First-principles data

Within DFT (PBEsol), CeTiGe (No. 139) is found to have a formation energy of -0.5 eV/atom.

In the lab, VCl3 (R-3) shows a formation enthalpy of -580.7 kJ/mol (298 K). Within r2SCAN meta-GGA, vanadium(III) chloride (No. 162) (remark: doubtful: it includes the strain energy of another functional's geometry) is found to have a formation energy of -1.6 eV/atom.

Ru3IrS8 (No. 148) was studied in DFT (PBEsol), where its formation energy equals -0.7 eV/atom.

Within PBEsol+D3(BJ), KRbSnI6 (Pc) (remark: doubtful: it includes the strain energy of another functional's geometry) is found to have a formation energy of -1.3 eV/atom.

Sr4Pd8BiSb3 (No. 42) was studied in r2SCAN meta-GGA, where its formation energy equals -0.8 eV/atom.

Within TM, KAgReBrCl5 (P1) (remark: doubtful: it includes the strain energy of another functional's geometry) is found to have a formation energy of -0.9 eV/atom.

Within DFT (PBEsol), TiGe2 (P6222) is found to have a formation energy of -0.5 eV/atom.

Within rSCAN, Zr2CoNi3Ge3 (No. 38) (remark: doubtful: it includes the strain energy of another functional's geometry) is found to have a formation energy of -0.6 eV/atom.

ScHf2Zr3N6 (No. 12) was studied in PET-OMAD-S (machine-learned potential), where its formation energy equals -2.0 eV/atom.

YScCu2 (No. 123) was studied in r²SCAN+SOC (remark: doubtful: it includes the strain energy of another functional's geometry), where its formation energy equals -0.3 eV/atom.

LaCo2As2 (No. 139) was studied in PET-OMat-S (machine-learned potential), where its formation energy equals -0.8 eV/atom.

NdPdPb2 (Cmcm) was studied in DFT (PBEsol), where its formation energy equals -0.4 eV/atom.

Within DFT (PBEsol), CaY2Pd (No. 123) is found to have a formation energy of -0.4 eV/atom.

ordered Mg0.8Zn0.2Rh (No. 123) was studied in r2SCAN meta-GGA, where its formation energy equals -0.5 eV/atom.

Within DFT-LDA, Y2HfRh2 (No. 127) (remark: doubtful: it includes the strain energy of another functional's geometry) is found to have a formation energy of -0.6 eV/atom.

Within optPBE-vdW, IrPTe (P21/c) is found to have a formation energy of -0.5 eV/atom.

Y3As2Bi (No. 164) was studied in r2SCAN meta-GGA, where its formation energy equals -1.6 eV/atom.

Mg4Pd6SnPb (C2/m) was studied in rev-vdW-DF2 (remark: doubtful: it includes the strain energy of another functional's geometry), where its formation energy equals -0.4 eV/atom.

Zn2Ge2Sb3As (No. 5) was studied in DFT (PBEsol), where its formation energy equals 0.0 eV/atom.

Within SevenNet-0 (machine-learned potential), Hf6Fe5Ni (No. 71) (remark: doubtful: it relaxed to a cell whose proportions differ from the given one's by over 8%) is found to have a formation energy of -0.4 eV/atom.

Ti8Ir2Ga (No. 12) was studied in r²SCAN+D3(BJ)+SOC (remark: doubtful: it includes the strain energy of another functional's geometry), where its formation energy equals -0.5 eV/atom.

NbRuSi (No. 189) was studied in rSCAN (remark: doubtful: it includes the strain energy of another functional's geometry), where its formation energy equals -0.7 eV/atom.

Within rev-vdW-DF2, a 2D sheet of tolbachite (copper(II) chloride) (number of layers: 1) is found to have a formation energy of -0.6 eV/atom.

holmium dodecaboride (No. 225) was studied in r2SCAN meta-GGA, where its formation energy equals -0.3 eV/atom.

WRh4Pt4 (No. 139) was studied in optPBE-vdW (remark: doubtful: it includes the strain energy of another functional's geometry), where its formation energy equals -0.2 eV/atom.

TiNiCuAl (F-43m) was studied in PET-OMat-S (machine-learned potential), where its formation energy equals -0.5 eV/atom.

Al5AsTeSe3 (Imm2) was studied in r2SCAN meta-GGA, where its formation energy equals -0.4 eV/atom.

Within DFT (PBEsol), AuInTe2 (I-42m) is found to have a formation energy of -0.2 eV/atom.

Within r2SCAN meta-GGA, Cs2SrZn2Se4 (No. 12) is found to have a formation energy of -1.4 eV/atom.

Within r2SCAN meta-GGA, Li5CaZn5Sn (No. 8) is found to have a formation energy of -0.2 eV/atom.

Ni6SnTeSe (No. 107) was studied in BEEF-vdW (remark: doubtful: it includes the strain energy of another functional's geometry), where its formation energy equals -0.2 eV/atom.

Ta2WGe3Si3 (C2) was studied in optB88-vdW (remark: doubtful: it includes the strain energy of another functional's geometry), where its formation energy equals 0.0 eV/atom.